Computed values

1. Ti2SiGe (space group P-6m2), (010) surface, 7.0 Å film: optB88-vdW vacuum work function 3.3 eV
2. ordered Ti2In0.5Al0.5C (space group P-6m2), neutral Ti vacancy (V_Ti) (site 2 of 2), supercell size: 32 atoms, reference: pure elements: PET-OMat-S (machine-learned potential) defect formation energy 4.6 eV
3. ordered Hf0.5Zr0.5NCl (space group R3m), neutral Zr vacancy (V_Zr), 24 atoms/cell: PBE+D3(BJ) total spin magnetic moment of the cell 2 μB, highest spin moment of any atom 0.347 μB
4. ordered Sn0.1Si0.4Ge0.5 (space group Cm), neutral Si vacancy (V_Si) (site 2 of 2), supercell size: 30 atoms, reference: pure elements: MACE-MPA-0 (machine-learned potential) defect formation energy 1.9 eV